formula & symmetry & functional & result \\
\hline
Al2Pd6P & P-62m & r2SCAN & N_4d(EF) of Pd in states/(eV·Pd atom) 0.20; N_3p(EF) of Al in states/(eV·Al atom) 0.32; N_3p(EF) of P in states/(eV·P atom) 0.44 \\
Ba3O & Cmme & r²SCAN+rVV10 & N_5d(EF) of Ba in states/(eV·Ba atom) 0.79; N_2p(EF) of O in states/(eV·O atom) 0.039 \\
Hf6ScN & C2/c & r2SCAN & N_3d(EF) of Sc in states/(eV·Sc atom) 0.65; N_5d(EF) of Hf in states/(eV·Hf atom) 0.69; N_2p(EF) of N in states/(eV·N atom) 0.064 \\
In8CuSc2 & P4/mmm & r2SCAN & N_3d(EF) of Sc in states/(eV·Sc atom) 0.69; N_3d(EF) of Cu in states/(eV·Cu atom) 0.10; N_5s(EF) of In in states/(eV·In atom) 0.093; N_5p(EF) of In in states/(eV·In atom) 0.23 \\